Computed values

Formula & System & Method & Remark & ¹⁷O NMR quadrupolar coupling parameter C_Q [MHz] \\
\hline
amorphous phase of InGaZnO4 (270 K/ps quench) & O atom (bonded to 1 In, 1 Ga and 1 Zn; 2.58 Å from the defect) at interstitial H (charge -1; as H on metal; nearest metals Zn at 1.6 Å, In at 2.1 Å, Ga at 2.3 Å, Ga at 2.9 Å and Ga at 3.0 Å) & LAK on r2SCAN geometries & such values missed their lab check; a learned potential made the glass; usually not the lowest form at this charge & 5.92 \\